1. C₂Hf₂N₃Ti₃ [Imm2], under biaxial strain of +1% in the (001) plane: DFT (LDA) near-Fermi-level density of states (DOS, window half-width ≈ 0.2 eV) 0.345 states/eV per atom
2. C49 HfSi₂ [Cmcm]: WC near-Fermi-level density of states (DOS, window half-width ≈ 0.2 eV) 0.233 states/eV per atom
3. B2 MgAg [Pm-3m], +3% biaxial strain in the (001) plane: TPSS near-Fermi-level density of states (DOS, window half-width ≈ 0.2 eV) 0.288 states/eV per atom, avg. Fermi velocity v_F 12.54 10⁵ m/s, ΔE vs. the undeformed cell 7.660 meV atom⁻¹, half-trace of the in-plane stress tensor (compression negative) 2.659 GPa
4. Cd₅SSe₄ [R3̄m]: DFT-PBE (remark: doubtful) near-Fermi-level density of states (DOS, window half-width ≈ 0.2 eV) 0.163 states/eV per atom
5. Ag₂Al₃Ni [P4/mmm]: DFT-PBE near-Fermi-level density of states (DOS, window half-width ≈ 0.2 eV) 0.291 states/eV per atom
6. AuInO₂ [P4mm]: DFT-PBEsol near-Fermi-level density of states (DOS, window half-width ≈ 0.2 eV) 0.603 states/eV per atom, avg. Fermi velocity v_F 2.251 10⁵ m/s
7. CuNiRh₂ [Cm], uniaxially strained by +0.75% along [100]: DFT (LDA) near-Fermi-level density of states (DOS, window half-width ≈ 0.2 eV) 1.474 states/eV per atom, avg. Fermi velocity v_F 2.060 10⁵ m/s, ΔE vs. the undeformed cell 0.424 meV atom⁻¹, σ (uniaxial, tension positive) 1.437 GPa
8. Sr2TiNbO6 [P4/mmm]: LDA+U near-Fermi-level density of states (DOS, window half-width ≈ 0.2 eV) 0.195 states/eV per atom
9. MoSeTe, nanosheet, +1.5% equibiaxial in-plane strain: DFT-PBE (remark: doubtful) near-Fermi-level density of states (DOS, window half-width ≈ 0.2 eV) 0.206 states/eV per atom
10. RuZrTiN3 [P3m1]: DFT-r2SCAN near-Fermi-level density of states (DOS, window half-width ≈ 0.2 eV) 0.374 states/eV per atom
11. LuMg₃ [Pm3̄m]: DFT-PBEsol near-Fermi-level density of states (DOS, window half-width ≈ 0.2 eV) 0.791 states/eV per atom, avg. Fermi velocity v_F 5.299 10⁵ m/s
12. Ge, nanosheet: DFT-PBE (remark: doubtful) near-Fermi-level density of states (DOS, window half-width ≈ 0.2 eV) 0.184 states/eV per atom
13. SSe₂Sn₄Te [Pm], lattice parameters set to Ge₄SSe₂Te values: r2SCAN+rVV10 (remark: doubtful) near-Fermi-level density of states (DOS, window half-width ≈ 0.2 eV) 0.050 states/eV per atom
14. ZnGa2SiO6 [P4/mmm]: DFT-PBEsol near-Fermi-level density of states (DOS, window half-width ≈ 0.2 eV) 0.310 states/eV per atom
15. AlB₂Cr₂ MAB phase: DFT-PBE near-Fermi-level density of states (DOS, window half-width ≈ 0.2 eV) 0.472 states/eV per atom
16. Ir₃Mn₂Ni₃ [P4mm]: DFT (LDA) near-Fermi-level density of states (DOS, window half-width ≈ 0.2 eV) 0.943 states/eV per atom, electron spin polarization in an energy window around E_F 19.08 %, largest local spin magnetic moment μ_spin 2.563 Bohr magnetons
17. MoP₄ReTa₂ [Pmm2]: DFT (LDA) near-Fermi-level density of states (DOS, window half-width ≈ 0.2 eV) 0.507 states/eV per atom
18. Ag₃Mg [Pm3̄m], lattice parameters set to MgPd₃ values: WC near-Fermi-level density of states (DOS, window half-width ≈ 0.2 eV) 0.263 states/eV per atom, avg. Fermi velocity v_F 12.05 10⁵ m/s
19. Se₄SnZr, nanosheet: DFT-PBEsol near-Fermi-level density of states (DOS, window half-width ≈ 0.2 eV) 0.203 states/eV per atom
20. MoSe₃SnTe [P3m1]: DFT-r2SCAN near-Fermi-level density of states (DOS, window half-width ≈ 0.2 eV) 0.284 states/eV per atom
21. AgCoVY [Amm2]: DFT-r2SCAN near-Fermi-level density of states (DOS, window half-width ≈ 0.2 eV) 0.589 states/eV per atom, avg. Fermi velocity v_F 2.155 10⁵ m/s
22. GeSi₃Ti₃Zr [Pm], ε_biax = +2.4% in the (001) plane, all other strains zero: r2SCAN+rVV10 near-Fermi-level density of states (DOS, window half-width ≈ 0.2 eV) 0.291 states/eV per atom
23. HfN₂W [P6̄m2]: DFT-PBE near-Fermi-level density of states (DOS, window half-width ≈ 0.2 eV) 0.169 states/eV per atom, avg. Fermi velocity v_F 2.803 10⁵ m/s
24. Al₂Si [P3̄m1]: DFT-PBEsol near-Fermi-level density of states (DOS, window half-width ≈ 0.2 eV) 0.396 states/eV per atom, avg. Fermi velocity v_F 13.27 10⁵ m/s
25. fluorite-type H₂Ti, pressure: 3 GPa: BLYP near-Fermi-level density of states (DOS, window half-width ≈ 0.2 eV) 0.612 states/eV per atom, avg. Fermi velocity v_F 1.847 10⁵ m/s
26. PtGe [Pnma], on the lattice of NiGe: DFT-r2SCAN near-Fermi-level density of states (DOS, window half-width ≈ 0.2 eV) 0.169 states/eV per atom
27. ThAu2 [P6/mmm], at 4.5 GPa: WC near-Fermi-level density of states (DOS, window half-width ≈ 0.2 eV) 0.600 states/eV per atom, avg. Fermi velocity v_F 4.951 10⁵ m/s
28. MnNi₂Pd [P4mm]: DFT-PBE near-Fermi-level density of states (DOS, window half-width ≈ 0.2 eV) 1.135 states/eV per atom, electron spin polarization in an energy window around E_F -64.25 %, largest local spin magnetic moment μ_spin 3.683 Bohr magnetons
29. Co₃Fe [Cmmm], under biaxial strain of +2.4% in the (001) plane: DFT (LDA) near-Fermi-level density of states (DOS, window half-width ≈ 0.2 eV) 1.631 states/eV per atom, avg. Fermi velocity v_F 2.203 10⁵ m/s, electron spin polarization in an energy window around E_F -1.94 %, largest local spin magnetic moment μ_spin 1.957 Bohr magnetons, ΔE vs. the undeformed cell 12.49 meV atom⁻¹, half-trace of the in-plane stress tensor (compression negative) 8.445 GPa
30. rock-salt HfN [Fm3̄m], under biaxial strain of -0.8% in the (001) plane: DFT-r2SCAN near-Fermi-level density of states (DOS, window half-width ≈ 0.2 eV) 0.293 states/eV per atom, avg. Fermi velocity v_F 11.20 10⁵ m/s, ΔE vs. the undeformed cell 3.219 meV atom⁻¹, half-trace of the in-plane stress tensor (compression negative) -5.714 GPa
31. MoTi [Pm3̄m]: rSCAN near-Fermi-level density of states (DOS, window half-width ≈ 0.2 eV) 1.731 states/eV per atom, avg. Fermi velocity v_F 4.256 10⁵ m/s
32. Ba2FeNbO6 [P4/mmm], +1.2% uniaxial strain along [001]: AM05+U (remark: not the ground state) near-Fermi-level density of states (DOS, window half-width ≈ 0.2 eV) 0.041 states/eV per atom, electron spin polarization in an energy window around E_F 42.45 %, largest local spin magnetic moment μ_spin 4.255 Bohr magnetons